DFT results

formula & space group & system & method & result \\
\hline
intermetallic PdGaAl & F4̄3m & - & hybrid DFT (HSE06) & lowest optical phonon at the zone centre (negative if imaginary) 176.5 cm⁻¹ \\
Rh3NiGa2 & P-3m1 & +0.75% shear strain between [0001] and [11-20] & hybrid DFT (HSE06) & density of states within about 0.2 eV of the Fermi level 0.181 states/eV per atom; spin polarisation near the Fermi level -15.10 %; largest spin moment on one atom 1.384 μB; energy relative to the unstrained cell 0.214 meV/atom; shear stress 0.676 GPa \\
BaPtAuGe₂ (barium platinum gold germanide) & I4̄m2 & - & DFT-PBEsol & density of states within about 0.2 eV of the Fermi level 0.588 states/eV per atom \\
intermetallic CoCuSn₂ & P3̄m1 & - & hybrid DFT (HSE06) & calculated band gap 0.0 eV \\